Calculated properties

When ordered TaSnS₃.₅Se₀.₅ in P3m1 (uniaxial strain ε = +0.75% along [112̄0]) is calculated with HSE06+D3(BJ), the density of states within about 0.4 eV of the Fermi level is 0.238 states/eV per atom, the energy relative to the unstrained cell is 0.503 meV/atom and the uniaxial stress, positive in tension is 1.032 GPa. We ran OFR2 on Ti3CoIr2Al6 in Cmmm (at 15 GPa) and found that its density of states within about 0.4 eV of the Fermi level is 0.595 states/eV per atom.